Computed values

[WC] Cu4FeSi2S7 (space group C2) (remark: not the ground state): net magnetic moment μ = 0.29 μB/atom
[optPBE-vdW] Au2 Bi1 Sn1 (space group Pmma, no. 51) (remark: doubtful: it includes the strain energy of another functional's geometry): energy relative to the Pmmn ordering = 16.62 meV per atom
[PET-OMat-S (machine-learned potential)] Fe1 Rh5 (space group P4/mmm, no. 123) (remark: not the ground state): K_0 = 72 GPa
[optB88-vdW] Pd2 Te3 (space group R3̄m, no. 166): formation energy from the elements = -0.22 eV per atom
[r²SCAN+D3(BJ)] NaC₉H₇O₇ (space group P1̄, no. 2), uniaxially strained by -1.5% along [001], zero transverse strain (remark: doubtful): m_h* (harmonic average over directions) = 2.469 m₀
[r²SCAN+D3(BJ)] C₄H₉NO₂Se (space group P1̄, no. 2), +1% uniaxial strain parallel to [010]: unit-cell parameter a = 5.181 Å, lattice parameter b = 5.518 Å, c-axis lattice parameter = 11.43 Å, mass density = 2.001 g/cm^3, mean distance to the closest neighbouring atom = 1.152 Å, shortest center-to-vertex distance in the Se coordination polyhedron = 1.468 Å
[vdW-DF-C09] Ag2 Li7 Mg5 Ni4 (space group Cm, no. 8), (001) plane strained biaxially by +1%: N(E) within ~0.4 eV of E_F = 0.424 states/eV per atom
[r²SCAN] Mn1 Ni1 O7 V2 (space group C2, no. 5), -1.5% uniaxial strain parallel to [001] (remark: not the ground state): unit-cell parameter a = 6.386 Å, lattice parameter b = 8.608 Å, c-axis lattice parameter = 4.900 Å, mass density = 4.134 g/cm^3, mean distance to the closest neighbouring atom = 1.773 Å, shortest center-to-vertex distance in the Ni coordination polyhedron = 2.033 Å
[HSE06+D3] Pt1 Se8 Sn2 Ti1 (space group P2/m, no. 10), in the ZrSn₂PtSe₈ lattice: theoretical direct band gap = 0.687 eV
[PBEsol] Ag3 Al5 (space group Pmmm, no. 47): V/N = 16.4 Å³ per atom
[BEEF-vdW] Mn7Ni (space group Pmmm) (remark: doubtful): net magnetic moment μ = 0.15 μB/atom
[LAK] Ir9 Pt1 (space group P6̄m2, no. 187): N(E) within ~0.2 eV of E_F = 1.184 states/eV per atom